## La2IrZnIn [P21/m]
r2SCAN meta-GGA results
absorption of a small sphere in water (400 to 700 nm): 17 μm²/μm³
absorption of a small sphere in water (700 to 1350 nm): 5.6 μm²/μm³